Calculated properties

CCSD(T)//ωB97X-D3(BJ) run on gas-phase dissociative attachment (e + TiCl3(NCO) → NCO⁻ + TiCl3) (remark: not checked against measurements; some of this molecule's thresholds have a large triples correction) finished: thermodynamic threshold (T = 0 K) = 0.62 eV
PBE0-D3(BJ)/SMD//B3LYP-D4 run on aqueous Si-Ge scission with HF2⁻ as the etching species (Si(GeH3)(OH)2-GeH3 cluster for SiGe), +1 explicit H2O, [etchant] = 1 M, associative route (remark: this method missed its lab check; with so few waters the separated reactants lie too high, so the etchant seems too reactive) finished: Gibbs free energy change from the separated reactants to the product complex at 25 °C = -69.9 kJ/mol
HSE06 at r²SCAN's lattice run on 4H-silicon carbide, arsenic substituting for silicon adjacent to phosphorus substituting for silicon, 4H polytype, charge 0, Cs symmetry, local vibrational mode: the 2nd highest of 2, mostly of atoms other than the defect's P, in a phonon gap (remark: its lab check passed, but had no case like this; the structure may be metastable in r2SCAN) finished: harmonic frequency = 670 cm^-1
PBEsol ΔSCF on HSE06 geometries run on amorphous HfO2 on an amorphous In2O3 substrate, O atom (bonded to 3 In at 2.04 to 2.30 Å; 3.7 Å from the defect's centre; 4.1 Å into the amorphous In2O3 from the interface) at an O vacancy with 2 N in place of 2 O beside it (charge +3; spin moment 1 μB; 1.0 Å into the amorphous In2O3 from the interface) in a stack (remark: atoms' shifts narrowly missed their lab check; one small model of the interface; includes a wider rearrangement of the stack; an unsure alignment; atoms move off their sites; the defect has rebonded away from its first site) finished: O 1s core-level shift in the initial-state approximation, relative to the average for atoms inside the amorphous In2O3 in the absence of the defect = 0.23 eV, screening contribution to the O 1s binding-energy shift with respect to the average inside the a-In2O3 without the defect = -0.04 eV
DFT-HSE06 run on ordered AlSb0.5As0.5 (space group #115), sodium at an interstitial site, chemically ordered alloy finished: dNN(Na–Al) at q = +1 = 2.77 Å
r²SCAN molecular dynamics run on bare W(110), one impact of a neutral 50 eV Ar atom, incident along the normal, on a line that passes 1.57 Å from W at the top and 1.69 Å from W at the top, slab at 0 K, depths below the host's highest atom, negative above it (remark: one trajectory, not a mean) finished: PE gain (t = 0.8 fs) = -0.03 eV, PE gain (t = 5 fs) = 0.05 eV, PE gain (t = 9.2 fs) = 0.48 eV, PE gain (t = 13.4 fs) = 1.82 eV, PE gain (t = 17.7 fs) = 5.65 eV, PE gain (t = 22.4 fs) = 17.18 eV
harmonic transition-state theory on optB88-vdW//rev-vdW-DF2 run on reaction Rh(C2H4)2(Cp)* + H* → Rh(C2H4)2* + CpH* on Rh(100) (remark: the same calculation in rev-vdW-DF2 missed its lab check on barriers; an adsorbate's ring lies on the surface, and has nearly left its metal; the path may rise further; the barrier may be far too high, as the path may not begin at the reactant's lowest pose; only an estimate, as no saddle converged) finished: log10(kf/s⁻¹) at 200 °C, per site at unit coverages = 2.2, log10(kf/s⁻¹) at 300 °C, per site at unit coverages = 4.0, log10(kf/s⁻¹) at 400 °C, per site at unit coverages = 5.3
ωB97M-V/SMD//B3LYP-D4 run on Si–O bond cleavage in SiF3-OGa(OH)2(H2O) (gallium silicate cluster model) by HF2⁻ in aqueous solution, microsolvated by 3 extra waters, 1 mol/L etchant, associative route (remark: this method missed its lab check; includes the metal's uptake of water; the metal may hold too few waters; forms with a further bridge, which can be much lower, were left out) finished: Gibbs free energy of the reactant complex relative to the separated reactants at 25 °C = -6.0 kJ/mol, ΔG‡(TS1) vs. separated reactants (Si–F formation + H transfer, 25 °C) = 6.3 kJ/mol, ΔG of the first intermediate (adduct) vs. separated reactants at 25 °C = -32.3 kJ/mol, ΔG of the second intermediate vs. separated reactants (adduct, 25 °C) = -27.5 kJ/mol, ΔG(TS3) vs. separated reactants (Si–F formation, H transfer, 25 °C) = -14.2 kJ/mol, ΔG(INT3, adduct) vs. separated reactants at 25 °C = -67.4 kJ/mol